Simulation summary

Task: estimate the PBEsol+D3(BJ) result for SrSi2 (P-3m1) (remark: doubtful: it includes the strain energy of another functional's geometry).
Answer: energy relative to the I41/amd structure 26.73 meV/atom